DFT results

zinc-blende InAs [F-43m], Cl on As's site, charge +2 | HSE06 hybrid DFT | separation between the chlorine atom and each of its 4 nearest indium atoms 2.93 Å | harmonic chlorine–indium stretch constant for the 4 closest indium atoms -0.4 eV/Å²